Simulation summary

WC predicts that Co2FePd (P4/mmm) has a calculated energy band gap of 0.00 eV.

HSE06 hybrid DFT predicts that CHo2N2O2 (P-3m1) has an electron effective mass m* of 0.67 m_0.

DFT (PBEsol) gives Co2Rh3Ru3 (Pmm2) (under +1.5% shear between [010] and [001]) a magnetic moment per atom of 0.26 μ_B/atom.

rev-vdW-DF2 predicts that O4ScTa (P21) (under +3% shear between [100] and [010]) (remark: doubtful) has an orientationally averaged effective hole mass (harmonic average) of 2.898 m_0.